{"formula": "wolframite InTaO4", "sg": "P2/c", "experiment": "bulk modulus = 179 GPa (wolframite)", "xc": "SevenNet-0 (machine-learned potential)", "bulk modulus B [GPa]": 163}